ordered RbI1.5Br0.5 (No. 12) / TASK / calculated E_g^dir: 2.549 eV